| crystal | symmetry | case | method | calculated E_gap [eV] |
|---|---|---|---|---|
| Mo3Co3Al2 | R32 | (10-10) surface, 6.0 Å film | HSE12s | 0.00 |
| AuZn₂Ga | P4/mmm, No. 123 | (1 1 0)-oriented surface, t_film = 4.9 Å | HSE12 | 0.00 |
| HgBiAs | P3m1, No. 156 | - | HSE06 | 0.00 |
| TaZn₃ | P6₃/mmc, No. 194 | (0001)-oriented surface, t_film = 20.0 Å | HSE06 | 0.00 |